Simulation summary

rev-vdW-DF2 predicts that a SiHI$_{2}$ adsorbate on Si-terminated Mo$_{3}$Si(110) bearing 5.9 I atoms nm⁻² (1.35 nm² of surface per periodic cell) (remark: the layer rearranges into a higher form than its reference, and a lower one may exist) has a total net Bader charge summed over the adsorbate atoms of -0.27 e, a Δφ on adsorption of 0.13 eV and a highest harmonic vibrational frequency of the adsorbate of 1445 cm^-1. r2SCAN molecular dynamics predicts that the recoil ejection of ZrBr2 from the surface of monoclinic ZrO$_{2}$(-111), initially bare, with O replaced by 2 Br at 5.3 per nm² (kick away from the surface along its normal, on ZrBr$_{2}$ as a whole, 2 Zr-O and 2 Zr-Br anchoring bonds, Zr 1.93 Å below the topmost atom, 1.33 nm² cell, 0 K) (remark: not checked against measurements) has an outward kinetic energy left to the fragment of 1 Zr, 3 Br and 1 O once it has escaped (estimated after a recoil of 12.7 eV) of 1.08 eV and an outward kinetic energy left to the fragment of 1 Zr, 3 Br and 1 O once it has escaped (estimated after a recoil of 15.57 eV) of 3.78 eV. PBEsol predicts that layered hexagonal (held flat) AlN with B on 12.5% of the cation sites and Gd on 12.5% of the cation sites (stress-free, one quasi-random Al36B6Gd6N48 cell) (remark: not checked against measurements) has a relative energy (wurtzite phase = 0) of 255.9 meV per formula unit. r2SCAN ΔSCF gives an In atom (neighbours O at 2.11, 2.15, 2.18, 2.21 and 2.36 Å; H at 1.84 Å; nearest metal Ga at 3.14 Å; 1.84 Å from the defect) at an O vacancy with one H 3.6 Å away (charge -1; as H on metal; the missing O was bonded to 3 In; the metals nearest to the vacant site are Ga at 1.7 Å, In at 1.7 Å, In at 2.3 Å, In at 3.1 Å and In at 3.1 Å) in amorphous oxide with a metal composition of In:Ga:Zn = 3:1:1 (remark: not checked against measurements; a learned potential made the glass; it may ionize in a larger cell; metals trap two of the electrons, and in HSE06 such forms are almost never as stable as charge +1; without the cell's charged background, about 0.2 eV higher per unit of positive charge) an E$_{B}$(In 3d) − ⟨E$_{B}$(In 3d, defect-free film)⟩ of -0.07 eV.